First-principles data

Compound  Symmetry  Functional  Result
Cs2TlIn3I6  C2/m  r²SCAN+rVV10  closest In–I contact distance 3.22 Å; closest Tl–I contact distance 3.38 Å; closest Cs–I contact distance 3.75 Å
AlAsBr6  C2/m  r²SCAN+rVV10  closest Al–Br contact distance 2.25 Å; closest As–Br contact distance 2.32 Å
Ti2Ta4C3As3  C2/c  DFT (r2SCAN)  closest Ti–C contact distance 2.19 Å; closest Ta–C contact distance 2.20 Å; closest Ti–As contact distance 2.58 Å
RuRh2Zn  P4/mmm  DFT (r2SCAN)  closest Rh–Zn contact distance 2.65 Å; closest Ru–Rh contact distance 2.65 Å
HfCr3Pt12  P4/mmm  DFT (r2SCAN)  closest Cr–Pt contact distance 2.73 Å; shortest Pt–Pt distance 2.75 Å; closest Hf–Pt contact distance 2.78 Å
LiScIn2Cl6  Fm-3m  r²SCAN+rVV10  closest Sc–Cl contact distance 2.47 Å; closest Li–Cl contact distance 2.50 Å; closest In–Cl contact distance 3.51 Å
BaZnIn6  P4/mmm  DFT (r2SCAN)  shortest In–In distance 2.80 Å; closest Zn–In contact distance 2.91 Å; closest Ba–In contact distance 3.82 Å
Tl6MoO12  R-3  DFT (r2SCAN)  closest Mo–O contact distance 1.92 Å; closest Tl–O contact distance 2.12 Å
Y5Rh4Pd  P4/mmm  DFT (r2SCAN)  closest Y–Rh contact distance 2.95 Å; closest Y–Pd contact distance 3.02 Å
Fe4Al13  C2/m  DFT (r2SCAN)  closest Fe–Al contact distance 2.37 Å; shortest Al–Al distance 2.51 Å
Hf2NiIr3Si4  P-4m2  DFT (r2SCAN)  closest Ir–Si contact distance 2.34 Å; closest Ni–Si contact distance 2.38 Å; closest Hf–Si contact distance 2.82 Å
Pd3Cu2Si  Cmmm  DFT (r2SCAN)  closest Pd–Si contact distance 2.47 Å; closest Pd–Cu contact distance 2.56 Å